Computed values

PBEsol+D3(BJ)+SOC gives ordered In$_{0.5}$Al$_{0.5}$P$_{0.5}$Sb$_{0.5}$ (space group P222$_1$) a Θ$_D$ (elastic) of 280.2 K. DFT (PBEsol) gives Ba$_2$ScO$_3$Cl (space group P4/nmm) a Θ$_D$ (elastic) of 342.7 K. hybrid DFT (HSE06) gives intermetallic ScRhIr$_2$ (space group P4/mmm) a Θ$_D$ (elastic) of 397.4 K. DFT (PBEsol) predicts that ordered In$_{0.5}$Al$_{0.5}$ (space group Cmcm) has a Θ$_D$ (elastic) of 178.2 K. PET-OMat-S (machine-learned potential) predicts that scandium vanadium fluoride (ScVF$_6$) (space group Fm-3m) has a Θ$_D$ (elastic) of 523.2 K. PET-OMAD-S (machine-learned potential) predicts that MgAg$_2$SiS$_4$ (space group Pmn2$_1$) has a Θ$_D$ (elastic) of 250.5 K. DFT (PBEsol) gives zirconium niobium tungsten phosphide (ZrNb$_2$WP$_4$) (space group Pmm2) a Θ$_D$ (elastic) of 501.2 K. DFT (PBEsol) predicts that RaB$_2$H$_6$ (space group R3m) has a Θ$_D$ (elastic) of 204.0 K. DFT (PBEsol) predicts that ordered Cs$_{0.5}$K$_{0.5}$S (space group Imm2) has a Θ$_D$ (elastic) of 129.4 K. DFT (PBEsol) gives Zr2MnZn3 (space group R-3m) a Θ$_D$ (elastic) of 403.3 K. DFT (PBEsol) gives calcium scandium selenide (CaScSe$_2$) (space group P4/mmm) a Θ$_D$ (elastic) of 366.8 K. DFT (r2SCAN) predicts that SnCd$_4$Se$_2$Te$_3$ (space group R3m) has a Θ$_D$ (elastic) of 213.3 K.